Computed values

At the r2SCAN+rVV10 level, a fcc Cu(111)/tetragonal HgCdTe$_2$(112) [zincblende (110)] junction, fit 4 shows a d$_{min}$ (film–substrate) of 2.54 Å and an interface dipole of 0.500 eV.